LAK + Boltzmann transport with a constant mean free path gives HfGeTe (#129) (r2SCAN structure) (remark: the same calculation in r2SCAN missed its lab check; so anisotropic that a polycrystal's value can lie far from the mean) an ordinary low-field Hall coefficient RH for B ∥ a at 295 K (negative for electrons) of -12.9 ×10⁻¹⁰ m³/C, an ordinary part of the weak-field Hall coefficient at 295 K for H//c (RH < 0 if electron-like) of 0.794 ×10⁻¹⁰ m³/C and an ordinary Hall coefficient R0 in the weak-field limit at 295 K, averaged over directions (negative for electron-like carriers) of -8.31 ×10⁻¹⁰ m³/C.